Relaxed structures from a DFT study of the etch step (*Ge)GeHCl2 + H2O(g) → *GeH + GeHCl2(OH)(g) (H2O breaking the last Ge-Ge back bond) on Ge(111), with one H on each top Ge atom

They can include metastable forms, forms that only their symmetry keeps from distorting, and reference structures, such as a clean host or a free molecule. Many lattices were held, and may come from another functional. Learned potentials proposed many of the starting structures, and made any amorphous part.

A slab (2 Cl, 55 Ge, 20 H and 1 O atoms), relaxed in r2SCAN+rVV10 with the first 27 atoms held:
78
Lattice="11.9997 0 0 -5.9999 10.3921 0 0 0 27.5" pbc="T T F"
H 0 0 6
H 4 0 6
H 8 0 6
H -2 3.464 6
H 2 3.464 6
H 6 3.464 6
H -4 6.928 6
H 0 6.928 6
H 4 6.928 6
Ge 0 0 7.541
Ge 4 0 7.541
Ge 8 0 7.541
Ge -2 3.464 7.541
Ge 2 3.464 7.541
Ge 6 3.464 7.541
Ge -4 6.928 7.541
Ge 0 6.928 7.541
Ge 4 6.928 7.541
Ge 0 2.309 8.358
Ge 4 2.309 8.358
Ge 8 2.309 8.358
Ge -2 5.773 8.358
Ge 2 5.773 8.358
Ge 6 5.773 8.358
Ge -4 9.237 8.358
Ge 0 9.237 8.358
Ge 4 9.237 8.358
Ge 0.002 2.309 10.794
Ge 3.999 2.31 10.79
Ge 8 2.309 10.788
Ge -1.999 5.776 10.793
Ge 2 5.775 10.797
Ge 6.005 5.783 10.802
Ge -3.999 9.24 10.8
Ge 0 9.238 10.789
Ge 4.011 9.236 10.803
Ge 2.004 1.157 11.617
Ge 6 1.154 11.597
Ge 10 1.157 11.605
Ge 0.002 4.619 11.611
Ge 4.006 4.62 11.608
Ge 8.004 4.615 11.605
Ge -1.996 8.085 11.61
Ge 2.004 8.086 11.61
Ge 6.01 8.087 11.656
Ge 5.989 1.147 14.031
Ge 10.001 1.159 14.043
Ge 8.006 4.614 14.041
Ge 2.009 1.155 14.06
Ge 0.001 4.619 14.054
Ge 4.013 4.597 14.055
Ge -1.995 8.089 14.051
Ge 1.988 8.104 14.058
Ge 6.048 8.105 14.124
Ge 7.995 0.025 14.836
Ge 6.021 3.444 14.835
Ge -1.998 3.462 14.839
Ge 2.001 3.464 14.844
Ge 0 6.928 14.841
Ge 4.01 6.931 14.789
Ge -0.001 0.04 14.866
Ge -3.957 6.902 14.864
Ge -1.997 10.39 14.859
H 4.024 0 16.405
H 7.963 0.045 16.381
H -0.03 0.135 16.402
H 6.025 3.401 16.38
H 2.007 3.462 16.395
H 10 3.46 16.389
H -3.858 6.821 16.397
H 0 6.929 16.392
Ge 3.875 6.84 17.214
H 2.707 6.122 17.898
O -4.562 8.833 17.855
Cl 5.653 5.885 18.048
H 7.108 7.94 18.024
Cl 3.88 8.834 18.084
H -5.253 9.395 18.223

A slab (2 Cl, 55 Ge, 20 H and 1 O atoms), relaxed in r2SCAN+rVV10 with the first 27 atoms held:
78
Lattice="11.9997 0 0 -5.9999 10.3921 0 0 0 27.5" pbc="T T F"
H 0 0 6
H 4 0 6
H 8 0 6
H -2 3.464 6
H 2 3.464 6
H 6 3.464 6
H -4 6.928 6
H 0 6.928 6
H 4 6.928 6
Ge 0 0 7.541
Ge 4 0 7.541
Ge 8 0 7.541
Ge -2 3.464 7.541
Ge 2 3.464 7.541
Ge 6 3.464 7.541
Ge -4 6.928 7.541
Ge 0 6.928 7.541
Ge 4 6.928 7.541
Ge 0 2.309 8.358
Ge 4 2.309 8.358
Ge 8 2.309 8.358
Ge -2 5.773 8.358
Ge 2 5.773 8.358
Ge 6 5.773 8.358
Ge -4 9.237 8.358
Ge 0 9.237 8.358
Ge 4 9.237 8.358
Ge -0.002 2.308 10.793
Ge 3.998 2.314 10.796
Ge 8.001 2.313 10.795
Ge -2.004 5.772 10.793
Ge 2.003 5.77 10.797
Ge 5.999 5.774 10.803
Ge -4.006 9.234 10.795
Ge 0.001 9.237 10.784
Ge 4.005 9.234 10.797
Ge 2 1.152 11.607
Ge 6 1.152 11.595
Ge 10 1.152 11.611
Ge -0.001 4.617 11.605
Ge 4.003 4.619 11.638
Ge 8 4.62 11.627
Ge -1.997 8.084 11.596
Ge 1.999 8.082 11.601
Ge 6.001 8.079 11.64
Ge 2.001 1.145 14.048
Ge 6.001 1.149 14.032
Ge -0.005 4.618 14.045
Ge -1.993 8.085 14.031
Ge 1.996 8.085 14.037
Ge 9.998 1.151 14.054
Ge 4.001 4.618 14.092
Ge 8.004 4.621 14.076
Ge 6.002 8.078 14.092
Ge 6.011 3.444 14.84
Ge -1.995 3.458 14.846
Ge 1.988 3.453 14.833
Ge -3.975 6.936 14.847
Ge 0.002 6.928 14.827
Ge 3.983 6.939 14.847
Ge -1.992 10.389 14.83
Ge 1.997 10.389 14.834
Ge 0 0.002 14.852
H 0.007 0.019 16.401
H 6.039 3.346 16.385
H 1.953 3.434 16.386
H -1.979 3.455 16.396
H 0.005 6.927 16.378
H -3.87 6.982 16.39
H 3.907 6.995 16.386
H -1.985 10.385 16.381
H 1.992 10.385 16.384
H 3.799 4.479 17.478
O 6.066 5.884 17.564
H 6.807 6.143 18.125
Ge 4.814 5.027 18.456
Cl 5.735 3.47 19.595
Cl 3.895 6.373 19.836

A slab (2 Cl, 55 Ge, 20 H and 1 O atoms), relaxed in r2SCAN+rVV10 with the first 27 atoms held:
78
Lattice="11.9997 0 0 -5.9999 10.3921 0 0 0 27.5" pbc="T T F"
H 0 0 6
H 4 0 6
H 8 0 6
H -2 3.464 6
H 2 3.464 6
H 6 3.464 6
H -4 6.928 6
H 0 6.928 6
H 4 6.928 6
Ge 0 0 7.541
Ge 4 0 7.541
Ge 8 0 7.541
Ge -2 3.464 7.541
Ge 2 3.464 7.541
Ge 6 3.464 7.541
Ge -4 6.928 7.541
Ge 0 6.928 7.541
Ge 4 6.928 7.541
Ge 0 2.309 8.358
Ge 4 2.309 8.358
Ge 8 2.309 8.358
Ge -2 5.773 8.358
Ge 2 5.773 8.358
Ge 6 5.773 8.358
Ge -4 9.237 8.358
Ge 0 9.237 8.358
Ge 4 9.237 8.358
Ge 0 2.31 10.793
Ge 3.996 2.309 10.79
Ge 7.998 2.306 10.785
Ge -2.001 5.773 10.794
Ge 2 5.774 10.796
Ge 6.001 5.78 10.802
Ge -4.003 9.238 10.802
Ge -0.005 9.236 10.789
Ge 4.009 9.234 10.801
Ge 2 1.156 11.616
Ge 5.996 1.153 11.594
Ge 9.998 1.155 11.599
Ge 0.002 4.619 11.613
Ge 4.003 4.618 11.61
Ge 7.999 4.612 11.6
Ge -2 8.081 11.614
Ge 2.001 8.086 11.606
Ge 6.005 8.083 11.66
Ge 5.986 1.145 14.026
Ge 9.998 1.157 14.035
Ge 8.002 4.61 14.035
Ge 2.006 1.156 14.058
Ge 0.001 4.618 14.057
Ge 4.012 4.593 14.057
Ge -1.995 8.086 14.056
Ge 1.991 8.102 14.052
Ge 6.047 8.103 14.132
Ge 7.993 0.024 14.831
Ge 6.019 3.44 14.834
Ge 2 3.463 14.849
Ge 9.999 3.46 14.831
Ge 0.005 6.927 14.842
Ge 4.009 6.928 14.789
Ge -0.004 0.041 14.862
Ge -3.958 6.895 14.865
Ge -2.001 10.389 14.854
H 4.02 0.003 16.401
H 7.96 0.049 16.375
H -0.038 0.167 16.396
H 6.03 3.394 16.378
H 2.01 3.464 16.4
H 9.994 3.453 16.381
H -3.864 6.797 16.398
H 0.016 6.93 16.392
Ge 3.83 6.823 17.209
O -4.748 8.792 17.822
H 2.627 6.126 17.853
Cl 5.556 5.824 18.09
H 7.156 7.87 18.091
Cl 3.827 8.817 18.089
H 6.404 9.177 18.074

A slab (2 Cl, 55 Ge, 20 H and 1 O atoms), relaxed in r2SCAN+rVV10 with the first 27 atoms held:
78
Lattice="11.9997 0 0 -5.9999 10.3921 0 0 0 27.5" pbc="T T F"
H 0 0 6
H 4 0 6
H 8 0 6
H -2 3.464 6
H 2 3.464 6
H 6 3.464 6
H -4 6.928 6
H 0 6.928 6
H 4 6.928 6
Ge 0 0 7.541
Ge 4 0 7.541
Ge 8 0 7.541
Ge -2 3.464 7.541
Ge 2 3.464 7.541
Ge 6 3.464 7.541
Ge -4 6.928 7.541
Ge 0 6.928 7.541
Ge 4 6.928 7.541
Ge 0 2.309 8.358
Ge 4 2.309 8.358
Ge 8 2.309 8.358
Ge -2 5.773 8.358
Ge 2 5.773 8.358
Ge 6 5.773 8.358
Ge -4 9.237 8.358
Ge 0 9.237 8.358
Ge 4 9.237 8.358
Ge 0 2.312 10.795
Ge 4.001 2.306 10.789
Ge 7.998 2.306 10.788
Ge -1.995 5.772 10.795
Ge 1.999 5.776 10.801
Ge 6.001 5.776 10.798
Ge -3.995 9.234 10.791
Ge 0.002 9.233 10.797
Ge 4.002 9.234 10.8
Ge 2.003 1.15 11.598
Ge 6.001 1.151 11.606
Ge 9.998 1.153 11.603
Ge 0.005 4.619 11.627
Ge 4.001 4.615 11.609
Ge 8.002 4.614 11.599
Ge -1.997 8.08 11.616
Ge 2.004 8.082 11.634
Ge 6.008 8.085 11.625
Ge 5.993 1.144 14.046
Ge 2.012 1.152 14.032
Ge 9.999 1.153 14.04
Ge 8.009 4.614 14.034
Ge 0.007 4.616 14.074
Ge 4.003 4.593 14.057
Ge -1.995 8.083 14.059
Ge 1.985 8.095 14.089
Ge 6.043 8.101 14.077
Ge 0.008 0.03 14.834
Ge 6.019 3.453 14.831
Ge 10.001 3.458 14.835
Ge 4.02 6.929 14.784
Ge 8.001 0.019 14.855
Ge 2.002 3.444 14.852
Ge -3.975 6.904 14.853
Ge -0.007 6.922 14.864
Ge -2.003 10.389 14.855
H 4.004 0.011 16.4
H 7.981 0.044 16.401
H 0.006 0.122 16.371
H 2.012 3.384 16.395
H 6.024 3.454 16.383
H 9.989 3.453 16.385
H 8.035 6.849 16.395
H -0.036 6.94 16.409
Ge 4.155 6.831 17.207
O -4.496 8.99 17.847
H 5.357 6.152 17.875
Cl 2.409 5.863 18.048
Cl 4.137 8.838 18.082
H 6.569 9.1 18.064
H -4.101 8.629 18.646

A slab (2 Cl, 55 Ge, 20 H and 1 O atoms), relaxed in r2SCAN+rVV10 with the first 27 atoms held:
78
Lattice="11.9997 0 0 -5.9999 10.3921 0 0 0 27.5" pbc="T T F"
H 0 0 6
H 4 0 6
H 8 0 6
H -2 3.464 6
H 2 3.464 6
H 6 3.464 6
H -4 6.928 6
H 0 6.928 6
H 4 6.928 6
Ge 0 0 7.541
Ge 4 0 7.541
Ge 8 0 7.541
Ge -2 3.464 7.541
Ge 2 3.464 7.541
Ge 6 3.464 7.541
Ge -4 6.928 7.541
Ge 0 6.928 7.541
Ge 4 6.928 7.541
Ge 0 2.309 8.358
Ge 4 2.309 8.358
Ge 8 2.309 8.358
Ge -2 5.773 8.358
Ge 2 5.773 8.358
Ge 6 5.773 8.358
Ge -4 9.237 8.358
Ge 0 9.237 8.358
Ge 4 9.237 8.358
Ge -0.009 2.308 10.798
Ge 4.003 2.304 10.787
Ge 8.009 2.304 10.799
Ge -2 5.771 10.793
Ge 1.999 5.776 10.794
Ge 6.002 5.773 10.793
Ge -4.001 9.238 10.788
Ge 0.002 9.234 10.796
Ge 3.996 9.251 10.805
Ge 2.001 1.155 11.591
Ge 6.005 1.152 11.605
Ge 0.003 4.619 11.611
Ge 4.001 4.614 11.595
Ge 8 4.616 11.608
Ge -2.003 8.081 11.602
Ge 2.005 8.079 11.627
Ge 5.998 8.084 11.605
Ge 10.001 1.158 11.666
Ge 6.002 1.144 14.043
Ge 2.012 1.159 14.023
Ge 4.007 4.593 14.037
Ge 8.008 4.614 14.048
Ge -2 8.084 14.04
Ge 10.001 1.157 14.13
Ge -0.001 4.62 14.052
Ge 1.975 8.089 14.079
Ge 6.03 8.103 14.051
Ge 3.999 0 14.828
Ge 6.015 3.45 14.832
Ge 2 3.458 14.831
Ge -3.988 6.92 14.838
Ge 4.014 6.927 14.775
Ge 0.032 0.015 14.853
Ge -1.995 3.481 14.869
Ge -0.02 6.921 14.853
Ge 1.99 10.39 14.874
H 0.133 0.006 16.392
H 3.994 0 16.378
H 2.017 3.425 16.379
H 6.014 3.436 16.381
H -1.989 3.581 16.408
H -3.99 6.925 16.389
H -0.074 6.938 16.396
H 1.902 10.342 16.414
Ge 4.183 6.655 17.187
O 9.811 1.223 17.632
H 5.139 5.581 17.717
H 9.948 0.29 17.845
Cl 2.263 6.177 18.067
H 10.413 1.693 18.219
Cl 4.848 8.459 18.228

A slab (2 Cl, 55 Ge, 20 H and 1 O atoms), relaxed in r2SCAN+rVV10 with the first 27 atoms held:
78
Lattice="11.9997 0 0 -5.9999 10.3921 0 0 0 27.5" pbc="T T F"
H 0 0 6
H 4 0 6
H 8 0 6
H -2 3.464 6
H 2 3.464 6
H 6 3.464 6
H -4 6.928 6
H 0 6.928 6
H 4 6.928 6
Ge 0 0 7.541
Ge 4 0 7.541
Ge 8 0 7.541
Ge -2 3.464 7.541
Ge 2 3.464 7.541
Ge 6 3.464 7.541
Ge -4 6.928 7.541
Ge 0 6.928 7.541
Ge 4 6.928 7.541
Ge 0 2.309 8.358
Ge 4 2.309 8.358
Ge 8 2.309 8.358
Ge -2 5.773 8.358
Ge 2 5.773 8.358
Ge 6 5.773 8.358
Ge -4 9.237 8.358
Ge 0 9.237 8.358
Ge 4 9.237 8.358
Ge 0 2.309 10.791
Ge 4.001 2.311 10.794
Ge 8 2.316 10.796
Ge -2.006 5.769 10.796
Ge 2.003 5.768 10.796
Ge 6.004 5.771 10.807
Ge -4.002 9.235 10.794
Ge -0.001 9.238 10.785
Ge 4.007 9.237 10.797
Ge 2.002 1.153 11.6
Ge 6.003 1.151 11.6
Ge 10 1.155 11.608
Ge 0 4.618 11.607
Ge 4.002 4.617 11.633
Ge 8 4.618 11.649
Ge -1.995 8.081 11.598
Ge 2.002 8.081 11.596
Ge 6.002 8.08 11.636
Ge 6.002 1.145 14.034
Ge 2.006 1.15 14.036
Ge 10.003 1.16 14.048
Ge -0.005 4.611 14.047
Ge -1.989 8.086 14.032
Ge 1.997 8.083 14.038
Ge 4.001 4.578 14.088
Ge 7.999 4.621 14.106
Ge 6.036 8.098 14.092
Ge 0.005 0.024 14.848
Ge 8.006 -0.001 14.83
Ge 1.98 3.445 14.848
Ge 0.004 6.921 14.828
Ge 4.013 6.918 14.802
Ge -1.994 10.389 14.829
Ge 6.01 3.432 14.865
Ge -1.996 3.461 14.861
Ge -3.964 6.936 14.868
H 0.021 0.071 16.393
H 5.971 3.327 16.401
H -1.967 3.446 16.408
H 1.948 3.409 16.392
H 0.01 6.927 16.378
H -3.881 7.027 16.402
H -1.992 10.387 16.378
H 2.003 10.384 16.381
Ge 3.807 7.026 17.236
H 2.59 7.738 17.837
O 7.224 5.123 17.858
H 6.972 6.024 18.099
H 6.491 4.594 18.193
Cl 3.784 5.052 18.153
Cl 5.512 8.037 18.152
